DFT results

La2Fe2P2N [C2/m], (1 1 0) facet, film 10.4 angstroms in thickness
functional: rMS-RPBEl
work function: 1.83 eV

GaSb, (100) slab, thickness ~14 Å, P replacing the outermost Sb atoms
functional: HSE06
remark: doubtful
work function: 4.49 eV

Ca5Ag3 [Fmmm], neutral Ag interstitial, 32-atom host supercell
functional: r²SCAN
N(E) within ~0.4 eV of EF: 0.628 states/eV per atom

Ni2CuAl5 [R3m]
functional: PBEsol
frequency of the lowest Γ-point optical mode (negative values denote imaginary frequencies): 60.57 cm⁻¹

Sc6Ru5Sn [Immm], (0 0 1) facet, film 20.3 angstroms in thickness
functional: PBEsol
N(E) within ~0.2 eV of EF: 0.660 states/eV per atom

RhCuSe4 [P2/m], substitutional Mn on the Cu site, site fraction 1/4
functional: r²SCAN+rVV10
N(E) within ~0.4 eV of EF: 0.267 states/eV per atom
spin polarisation of the electronic states near the Fermi level: 2.04 %
total magnetization of the cell: 2.873 Bohr magnetons
largest atomic spin magnetic moment: 3.518 Bohr magnetons

SnP2O6F2 [P-3], sheet, 1 layer
functional: r²SCAN
VBM depth below vacuum: 9.00 eV

Ca2RhGeSn [C2/m], (010) surface, 8.8 Å film
functional: r²SCAN+D3(BJ)
calculated band-gap energy: 0.00 eV

ZnV2O4 [I4_1/amd], substitutional Se on the Zn site, site fraction 1/4
functional: r²SCAN
remark: not the ground state
N(E) within ~0.4 eV of EF: 0.329 states/eV per atom
spin polarisation of the electronic states near the Fermi level: 99.86 %
total magnetization of the cell: 14 Bohr magnetons
largest atomic spin magnetic moment: 1.699 Bohr magnetons

Zr2RuGa8 [P4/mmm], substitutional Cd on the Ga site (site 2 of 3), site fraction 1/32
functional: PET-OMAD-S (machine-learned potential)
ΔE_sub: 0.28 eV

ilmenite NiTiO3 [R-3], substitutional Mg on the Ni site, site fraction 1/8
functional: r²SCAN+rVV10
remark: not the ground state
total magnetization of the cell: 14 Bohr magnetons
largest atomic spin magnetic moment: 1.660 Bohr magnetons

KRbAl2As2O [P-1]
functional: PBEsol
ΔH_mix relative to Rb2Al2As2O (C2/m) and K2Al2As2O (C2/m): 2.233 meV per atom